H_i near the SiO2/4H-SiC interface on the polar c-plane faces (4.6 Å into the 4H-SiC from interface 1, the Si face, (0001), of 4H-SiC against SiO2, bonded to 1 C + 1 Si at charge +1, bonded to 3 Si at charge -1) was studied in HISS (remark: one site in one model; a metastable level in HSE06; the same calculation in HSE06 missed its lab check), where its E(+1/0) − EV in terms of the 4H-SiC valence band edge equals 2.67 eV.